First-principles data

crystal  method  remark  result
amorphous tin germanium indium oxide (Ge/(Sn+Ge+In) = 0.29, In/(Sn+Ge+In) = 0.28)  r2SCAN+rVV10  a learned potential made the glass  harmonic specific heat at 500 K 0.471 kJ/(kg K); harmonic specific heat at 600 K 0.488 kJ/(kg K)
a-Se-Ge (23 at.% Ge, balance Se)  r2SCAN+rVV10  a learned potential made the glass  harmonic specific heat at 500 K 0.315 kJ/(kg K); harmonic specific heat at 600 K 0.317 kJ/(kg K)
a-AlSiON (20.9 at.% Al, 16.4 at.% Si, 59.5 at.% O and 3.1 at.% N)  r2SCAN+rVV10  a learned potential made the glass  harmonic specific heat at 500 K 0.993 kJ/(kg K); harmonic specific heat at 600 K 1.05 kJ/(kg K)
amorphous lanthanum strontium oxide (Sr/(La+Sr) = 0.36)  r2SCAN+rVV10  a learned potential made the glass  harmonic specific heat at 500 K 0.388 kJ/(kg K); harmonic specific heat at 600 K 0.394 kJ/(kg K)
a-BSiON (28.7 at.% B, 14.2 at.% Si, 28.6 at.% O and 28.6 at.% N)  r2SCAN+rVV10  a learned potential made the glass  harmonic specific heat at 100 K 0.239 kJ/(kg K); harmonic specific heat at 150 K 0.397 kJ/(kg K); harmonic specific heat at 200 K 0.545 kJ/(kg K); harmonic specific heat at 250 K 0.680 kJ/(kg K); harmonic specific heat at room temperature 0.800 kJ/(kg K); harmonic specific heat at 400 K 0.994 kJ/(kg K)
amorphous Si50K25P25 oxide  r2SCAN+rVV10  a learned potential made the glass  harmonic specific heat at 500 K 0.924 kJ/(kg K); harmonic specific heat at 600 K 0.978 kJ/(kg K)
amorphous As31Ge17Se29Te23  r2SCAN+rVV10  a learned potential made the glass  harmonic specific heat at 500 K 0.279 kJ/(kg K); harmonic specific heat at 600 K 0.281 kJ/(kg K)
amorphous La53Si30Ta17 oxide  r2SCAN+rVV10  a learned potential made the glass  harmonic specific heat at 100 K 0.171 kJ/(kg K); harmonic specific heat at 150 K 0.243 kJ/(kg K); harmonic specific heat at 200 K 0.296 kJ/(kg K); harmonic specific heat at 250 K 0.337 kJ/(kg K); harmonic specific heat at room temperature 0.367 kJ/(kg K); harmonic specific heat at 400 K 0.409 kJ/(kg K)
amorphous Co63B22Zr15  DFT-r2SCAN  a learned potential made the glass  harmonic specific heat at 100 K 0.215 kJ/(kg K); harmonic specific heat at 150 K 0.298 kJ/(kg K); harmonic specific heat at 200 K 0.349 kJ/(kg K); harmonic specific heat at 250 K 0.381 kJ/(kg K); harmonic specific heat at room temperature 0.403 kJ/(kg K); harmonic specific heat at 400 K 0.428 kJ/(kg K)
Co-Ta-Hf amorphous alloy (20 at.% Ta and 16 at.% Hf, balance Co)  DFT-r2SCAN  a learned potential made the glass  harmonic specific heat at 500 K 0.238 kJ/(kg K); harmonic specific heat at 600 K 0.240 kJ/(kg K)
amorphous Si51B49 oxide  r2SCAN+rVV10  a learned potential made the glass; the cells have voids  harmonic specific heat at 100 K 0.298 kJ/(kg K); harmonic specific heat at 150 K 0.447 kJ/(kg K); harmonic specific heat at 200 K 0.577 kJ/(kg K); harmonic specific heat at 250 K 0.692 kJ/(kg K); harmonic specific heat at room temperature 0.792 kJ/(kg K); harmonic specific heat at 400 K 0.952 kJ/(kg K)
amorphous Ge10Te90  r2SCAN+rVV10  a learned potential made the glass  harmonic specific heat at 500 K 0.203 kJ/(kg K); harmonic specific heat at 600 K 0.203 kJ/(kg K)
amorphous Si82H18 at 2.229 g/cm³  r2SCAN+rVV10  a learned potential made the glass  harmonic specific heat at 100 K 0.304 kJ/(kg K); harmonic specific heat at 150 K 0.473 kJ/(kg K); harmonic specific heat at 200 K 0.608 kJ/(kg K); harmonic specific heat at 250 K 0.706 kJ/(kg K); harmonic specific heat at room temperature 0.777 kJ/(kg K); harmonic specific heat at 400 K 0.865 kJ/(kg K)
amorphous C59Si23N18 at 2.581 g/cm³  r2SCAN+rVV10  a learned potential made the glass  harmonic specific heat at 100 K 0.149 kJ/(kg K); harmonic specific heat at 150 K 0.306 kJ/(kg K); harmonic specific heat at 200 K 0.464 kJ/(kg K); harmonic specific heat at 250 K 0.610 kJ/(kg K); harmonic specific heat at room temperature 0.739 kJ/(kg K); harmonic specific heat at 400 K 0.945 kJ/(kg K)
amorphous Si45As6Se49  r2SCAN+rVV10  a learned potential made the glass  harmonic specific heat at 500 K 0.424 kJ/(kg K); harmonic specific heat at 600 K 0.431 kJ/(kg K)
amorphous aluminum zinc oxide (Zn/(Al+Zn) = 0.36)  r2SCAN+rVV10  a learned potential made the glass  harmonic specific heat at 500 K 0.801 kJ/(kg K); harmonic specific heat at 600 K 0.837 kJ/(kg K)
a-SiMgON (28.3 at.% Si, 13.3 at.% Mg, 35 at.% O and 23.3 at.% N)  r2SCAN+rVV10  a learned potential made the glass  harmonic specific heat at 500 K 0.997 kJ/(kg K); harmonic specific heat at 600 K 1.06 kJ/(kg K)
a-SiAlMgBON (26.1 at.% Si, 6.4 at.% Al, 5.6 at.% Mg, 4.7 at.% B, 22.3 at.% O and 34.9 at.% N)  r2SCAN+rVV10  a learned potential made the glass  harmonic specific heat at 500 K 1.00 kJ/(kg K); harmonic specific heat at 600 K 1.07 kJ/(kg K)
amorphous zinc indium tin silicon oxide (In/(Zn+In+Sn+Si) = 0.16, Sn/(Zn+In+Sn+Si) = 0.15, Si/(Zn+In+Sn+Si) = 0.14)  r2SCAN+rVV10  a learned potential made the glass  harmonic specific heat at 100 K 0.206 kJ/(kg K); harmonic specific heat at 150 K 0.296 kJ/(kg K); harmonic specific heat at 200 K 0.366 kJ/(kg K); harmonic specific heat at 250 K 0.418 kJ/(kg K); harmonic specific heat at room temperature 0.456 kJ/(kg K); harmonic specific heat at 400 K 0.507 kJ/(kg K)
a-SiCaON (26.3 at.% Si, 14.8 at.% Ca, 41.8 at.% O and 17.1 at.% N)  r2SCAN+rVV10  a learned potential made the glass  harmonic specific heat at 500 K 0.911 kJ/(kg K); harmonic specific heat at 600 K 0.962 kJ/(kg K)
amorphous Al67Hf33 oxide  r2SCAN+rVV10  a learned potential made the glass  harmonic specific heat at 100 K 0.147 kJ/(kg K); harmonic specific heat at 150 K 0.241 kJ/(kg K); harmonic specific heat at 200 K 0.322 kJ/(kg K); harmonic specific heat at 250 K 0.388 kJ/(kg K); harmonic specific heat at room temperature 0.438 kJ/(kg K); harmonic specific heat at 400 K 0.506 kJ/(kg K)
a-SiB0.326C0.239N0.609 (density 2.865 g/cm³)  r2SCAN+rVV10  a learned potential made the glass  harmonic specific heat at 100 K 0.187 kJ/(kg K); harmonic specific heat at 150 K 0.352 kJ/(kg K); harmonic specific heat at 200 K 0.504 kJ/(kg K); harmonic specific heat at 250 K 0.634 kJ/(kg K); harmonic specific heat at room temperature 0.741 kJ/(kg K); harmonic specific heat at 400 K 0.898 kJ/(kg K)
a-SiSrZrON (20 at.% Si, 11.8 at.% Sr, 7.4 at.% Zr, 49.3 at.% O and 11.6 at.% N)  r2SCAN+rVV10  a learned potential made the glass  harmonic specific heat at 500 K 0.650 kJ/(kg K); harmonic specific heat at 600 K 0.682 kJ/(kg K)
amorphous silicon magnesium oxide (Si0.87Mg0.13O1.87)  r2SCAN+rVV10  a learned potential made the glass; the cells have voids  harmonic specific heat at 500 K 0.981 kJ/(kg K); harmonic specific heat at 600 K 1.05 kJ/(kg K)
a-SiAlON (24 at.% Si, 16.7 at.% Al, 31.4 at.% O and 27.8 at.% N)  r2SCAN+rVV10  a learned potential made the glass  harmonic specific heat at 100 K 0.202 kJ/(kg K); harmonic specific heat at 150 K 0.362 kJ/(kg K); harmonic specific heat at 200 K 0.506 kJ/(kg K); harmonic specific heat at 250 K 0.630 kJ/(kg K); harmonic specific heat at room temperature 0.732 kJ/(kg K); harmonic specific heat at 400 K 0.882 kJ/(kg K)
amorphous Ge23Se53S24  r2SCAN+rVV10  a learned potential made the glass  harmonic specific heat at 100 K 0.233 kJ/(kg K); harmonic specific heat at 150 K 0.288 kJ/(kg K); harmonic specific heat at 200 K 0.319 kJ/(kg K); harmonic specific heat at 250 K 0.337 kJ/(kg K); harmonic specific heat at room temperature 0.347 kJ/(kg K); harmonic specific heat at 400 K 0.359 kJ/(kg K)
a-S-As-Ag (33 at.% As and 17 at.% Ag, balance S)  r2SCAN+rVV10  a learned potential made the glass  harmonic specific heat at 500 K 0.410 kJ/(kg K); harmonic specific heat at 600 K 0.413 kJ/(kg K)
amorphous silicon aluminum magnesium oxide (Al/(Si+Al+Mg) = 0.34, Mg/(Si+Al+Mg) = 0.24)  r2SCAN+rVV10  a learned potential made the glass  harmonic specific heat at 100 K 0.264 kJ/(kg K); harmonic specific heat at 150 K 0.433 kJ/(kg K); harmonic specific heat at 200 K 0.576 kJ/(kg K); harmonic specific heat at 250 K 0.692 kJ/(kg K); harmonic specific heat at room temperature 0.786 kJ/(kg K); harmonic specific heat at 400 K 0.922 kJ/(kg K)
a-Se-Te-Ge-Sb (26 at.% Te, 15 at.% Ge and 12 at.% Sb, balance Se)  r2SCAN+rVV10  a learned potential made the glass  harmonic specific heat at 500 K 0.256 kJ/(kg K); harmonic specific heat at 600 K 0.257 kJ/(kg K)
amorphous silicon phosphorus oxide (Si0.78P0.22O2.11)  r2SCAN+rVV10  a learned potential made the glass  harmonic specific heat at 500 K 0.963 kJ/(kg K); harmonic specific heat at 600 K 1.03 kJ/(kg K)
amorphous bismuth lead oxide (Pb/(Bi+Pb) = 0.32)  r2SCAN+rVV10  a learned potential made the glass; the cells have voids  harmonic specific heat at 500 K 0.239 kJ/(kg K); harmonic specific heat at 600 K 0.243 kJ/(kg K)
amorphous Mo54Fe40P6  DFT-r2SCAN  a learned potential made the glass; some cells are partly ordered  harmonic specific heat at 100 K 0.195 kJ/(kg K); harmonic specific heat at 150 K 0.253 kJ/(kg K); harmonic specific heat at 200 K 0.281 kJ/(kg K); harmonic specific heat at 250 K 0.296 kJ/(kg K); harmonic specific heat at room temperature 0.305 kJ/(kg K); harmonic specific heat at 400 K 0.315 kJ/(kg K)